organosilicate glass (SiCOH) with CH3/Si = 1/3 (Si<sub>30</sub>C<sub>10</sub>O<sub>55</sub>H<sub>30</sub> model), reaction Si-CH3 + NH3 → Si-NH2 + CH4 of one molecule with one Si-CH3 bond, single typical site: bond length 1.83 Å, Si under attack with 3 O and 1 C neighbors, departing C with 3 H and 1 Si neighbors and angles to the bond of 109°, 111° and 112°
functional: transition-state theory on r2SCAN+rVV10
remark: not checked against measurements; the glass is a bond-switching model; no tunnelling or back reaction
log10 of the frequency factor in s⁻¹ at 900 °C, zero-point term included: 11.4

V_O + 2 F near the amorphous SiO<sub>2</sub>/amorphous InGaZnO<sub>4</sub> interface, model 2, depth in a-InGaZnO<sub>4</sub> = 3.2 Å, relative to interface 1
functional: HSE06
remark: one site in one model; shallow levels aren't counted; includes a wider rearrangement of the stack
charge state stable throughout the band gap of amorphous InGaZnO<sub>4</sub>: 0.00 e

W-W contact between bcc (110) faces with interfacial Cl at 12.3 at/nm², layers listed bottom to top, close-packed directions aligned
functional: PBEsol
remark: the same calculation in r2SCAN missed its lab check; an idealized interface; a small or negative work is unsure; a lower structure may exist
W<sub>sep</sub> at the weakest cut: 0.03 J m-2

bare C54-TiSi2(001), surface Ti atom (bonded to 8 Si, and to 2 F and W of the adsorbate; 0.2 Å above the adsorbate-free surface's top heavy atom) beside intact adsorbed WF6, coverage 0.64 per nm²
functional: RPBE ΔSCF on r2SCAN+rVV10 geometries
remark: its lab check passed, but had no case like this; the thin slab distorts; the surface is metastable, as it has a lower form; at best metastable, as a reacted form is lower
Ti 2p3/2 chemical shift referenced to the substrate's own Ti 2p3/2 line: 0.97 eV